{"compound": "2H-AlN", "system": "P_{N} center, charge 0, atom: N with 4 Al at 1.90 to 1.91 Å, 4.9 Å from the defect", "method": "DFT (r2SCAN)", "ground-state Bader charge of N [e]": -2.41, "N Bader charge variation ΔQ with respect to the perfect lattice [e]": -0.01}